Computed values

| Crystal | System | Method | Outward displacement of the outermost Si atoms relative to the slab centre [Å] |
|---|---|---|---|
| β-ZrSi(010) slab | terminated by Si over Zr | r2SCAN meta-GGA | -0.06 |